Computed values

formula, system, theory, remark, "Ge 3d5/2 binding energy (referenced to the vacuum level, calibrated to one measured line) [eV]", XPS chemical shift of Ge 3d5/2 from the substrate component [eV]
"Ge(100)-(2×1):H,SH with one of each on every dimer and all SH along the same edge of the row", surface Ge atom (bonded to H and 3 Ge; 2.1 Å below the surface's top heavy atom; one of 4 alike), PBEsol ΔSCF on r2SCAN+rVV10 geometries, "its lab check passed, but had no case like this; a 3p hole stands in for the 3d one", 34.26, 0.08